Calculated properties

Fe5B3 (I4/mcm, No. 140) by r²SCAN => shear modulus μ 149 GPa, elastic modulus 367 GPa
Li5Ni2Fe5O12 (C2) by r2SCAN+U => largest site-resolved magnetic moment 3.98 μ_B, magnetisation μ_0M 0.00 T, min(E_non-FM) − E_FM -80 meV per magnetic atom
CaNd2Ta2N6 (I4/mmm, No. 139) by r²SCAN => ΔE_f -1.50 eV/atom
BaIn2Sb4 (Pnma, No. 62), (001) surface by r2SCAN+rVV10 => surface energy γ 0.45 J/m2